Relaxed structures from a DFT study of one N atom on free-standing monolayer h-BN with a six-atom hole (one ring)

They can include metastable forms, forms that only their symmetry keeps from distorting, and reference structures, such as a clean host or a free molecule. Many lattices were held, and may come from another functional. Learned potentials proposed many of the starting structures, and made any amorphous part.

A sheet (33 B and 34 N atoms, net moment 1 μB), relaxed in r2SCAN+rVV10:
67
Lattice="14.9898 0 0 -7.4949 12.9816 0 0 0 14" pbc="T T F"
B 4.979 5.714 6.94
N 4.96 7.137 6.905
N 2.462 7.159 6.934
B 3.709 7.85 6.911
B 6.21 7.847 6.926
N 3.702 9.288 6.918
N 6.172 9.256 6.922
B 4.948 9.938 6.938
B 5.08 1.433 7.045
B 7.555 1.428 7.047
B 2.797 1.561 7.045
N 2.466 2.859 7.011
N 5.02 2.869 7.011
N 7.529 2.871 7.034
B 1.131 3.554 7.02
B 3.757 3.585 6.99
B 6.271 3.593 7.004
B 8.761 3.613 7.045
N 1.217 5.019 6.992
N 3.726 5.002 6.953
N 6.25 5.024 6.972
N 8.747 5.054 7.035
B 2.457 5.719 6.956
B -0.016 5.776 7.012
B 7.495 5.767 6.993
N -0.021 7.22 7
N 7.478 7.204 6.977
N -2.534 7.256 7.048
N 9.932 7.292 7.046
B 1.23 7.915 6.969
B -1.27 7.952 7.027
B 8.67 8.045 7.019
N -1.257 9.389 7.033
N 1.248 9.363 6.983
N 8.598 9.525 7.035
B 0.001 10.087 7.02
B 2.502 10.057 6.971
B 7.264 10.173 7.006
N 5.163 11.364 7.01
N 0.066 11.533 7.039
N 2.618 11.512 7.014
B 1.337 12.229 7.036
B 3.931 12.172 7.033
N 3.824 0.703 7.067
N 6.315 0.71 7.053
N 8.823 0.7 7.052
N 11.367 0.665 7.066
B 10.04 1.434 7.062
B 12.297 1.644 7.082
N -0.043 2.834 7.056
N 10.023 2.879 7.068
N 12.494 2.96 7.095
B -1.17 3.63 7.068
B 11.219 3.685 7.08
N -1.27 5.083 7.05
N 11.214 5.107 7.071
B -2.509 5.819 7.058
B 9.96 5.844 7.051
B -3.792 8.006 7.052
N -3.805 9.434 7.055
B -2.525 10.111 7.051
B -5.078 10.258 7.055
N -2.461 11.546 7.061
N -5.026 11.643 7.062
N 6.551 11.621 7.058
B -3.775 12.203 7.066
B -1.207 12.239 7.054

A sheet (33 B and 34 N atoms, net moment 3 μB), relaxed in r2SCAN+rVV10:
67
Lattice="14.9898 0 0 -7.4949 12.9816 0 0 0 14" pbc="T T F"
N 3.757 0.696 6.849
N 11.229 0.697 6.846
B 2.77 1.6 6.848
B 12.213 1.602 6.838
N -0.002 2.846 6.795
N 2.481 2.907 6.845
N 12.506 2.908 6.835
B -1.157 3.593 6.818
B 1.154 3.593 6.823
N -1.247 5.054 6.833
N 1.244 5.053 6.837
B -2.482 5.774 6.844
B -0.001 5.776 6.837
B 2.479 5.774 6.848
N -2.497 7.214 6.846
N -0.001 7.217 6.845
B -3.736 7.947 6.848
B -1.246 7.936 6.847
B 1.243 7.936 6.849
B 3.734 7.947 6.85
N -3.742 9.376 6.84
N 3.74 9.377 6.841
N 6.217 9.379 6.845
N 8.77 9.379 6.847
B 7.494 9.781 6.848
B -2.494 10.094 6.845
B 2.492 10.094 6.847
B -4.962 10.184 6.826
B 4.96 10.185 6.827
N -2.497 11.533 6.847
N -5.03 11.558 6.799
N 5.029 11.559 6.801
B -3.807 12.185 6.829
B 3.804 12.186 6.83
N 6.249 0.717 6.871
N 8.737 0.717 6.871
B 5.026 1.442 6.865
B 7.493 1.439 6.875
B 9.96 1.442 6.862
N 4.996 2.886 6.871
N 7.493 2.885 6.878
N 9.99 2.886 6.866
B 3.761 3.633 6.858
B 6.249 3.609 6.876
B 8.737 3.609 6.873
B 11.225 3.634 6.852
N 6.244 5.049 6.873
N 8.743 5.049 6.871
N 3.745 5.055 6.856
N 11.242 5.056 6.853
B 4.992 5.772 6.863
B 7.493 5.764 6.871
B 9.995 5.772 6.861
N 2.494 7.214 6.85
N 4.989 7.21 6.857
N 7.493 7.211 6.864
N 9.998 7.21 6.856
B 6.228 7.907 6.856
B 8.759 7.907 6.857
N -1.246 9.373 6.851
N 1.244 9.373 6.854
B -0.001 10.091 6.856
N -0.001 11.536 6.864
N 2.494 11.534 6.85
B -1.256 12.243 6.861
B 1.253 12.243 6.863
N 0.011 0 7.205
